Computed values

gas-phase dissociation Ta(allyl)Cl4 → Ta(allyl)Cl3 + Cl by r2SCAN-D4//ωB97X-D3(BJ) (remark: not checked against measurements) => bond dissociation energy at 0 K 3.39 eV
the gas-phase dissociation InH2(NEt2) → InH2 + NEt2 by B2GP-PLYP-D3(BJ)//ωB97X-D3(BJ) (remark: not checked against measurements) => bond dissociation energy at 0 K 2.75 eV
gas-phase dissociation SiMe(SiH3) → SiMe + SiH3 by r2SCAN-D4//ωB97X-D3(BJ) (remark: not checked against measurements) => bond dissociation energy at 0 K 2.40 eV
bond scission in a free FeBr(CO)2 molecule to form FeBr(CO) and CO by B2GP-PLYP-D3(BJ)//ωB97X-D3(BJ) (remark: not checked against measurements; a ground state's spin is unsure; spin-contaminated) => bond dissociation energy at 0 K 0.49 eV